Calculated properties

Within r2SCAN, Hf2TiVO8 [Cm] (+2% biaxial strain in the (100) plane, other dimensions held) (remark: doubtful) is found to have a strain energy of 12.24 meV/atom.

the barium lead zirconium oxide BaPbZr2O6 [No. 38] was studied in PBEsol (remark: without LO-TO splitting), where its highest optical phonon frequency at Γ equals 718 cm-1.

Within PBE, Li2 Nb1 O6 Sb1 [No. 148] is found to have a directional harmonic mean hole mass ⟨1/mh*⟩⁻¹ of 2.220 mₑ.

Within MS2, antifluorite Na2Se (-2% uniaxial strain along [001]) is found to have a strain energy of 1.393 meV/atom and a uniaxial stress σ (positive in tension) of -0.813 GPa.

Within PET-OMAD-S (machine-learned potential), the tantalum niobium tungsten carbide Ta2NbW2C5 [No. 166] (at 10 GPa) is found to have a cell volume per atom of 10.4 Å³/atom.

Co3 Ge2 Si1 Zr3 [No. 189] was studied in PBEsol, where its cell volume per atom equals 14.8 Å³/atom.

In the lab, NaF (Fm-3m) shows a = 4.629 Å (rock salt) and a density of 2.79 g/cm³ (villiaumite, cubic). B1 NaF was studied in LDA, where its a-axis lattice constant equals 4.515 Å, its ρ_calc equals 3.031 g cm⁻³, its mean NN distance equals 2.257 Å and its minimum distance from Na to any other atom equals 2.257 Å.

Ge3 Pd3 Pt1 Si1 [No. 6] was studied in PBEsol, where its ρ_calc equals 10.10 g cm⁻³, its mean NN distance equals 2.462 Å, its a-axis lattice constant equals 5.682 Å, its unit cell dimension b equals 3.588 Å, its cell parameter along the c axis equals 6.133 Å and its cell angle beta (conventional cell) equals 90.13 degrees.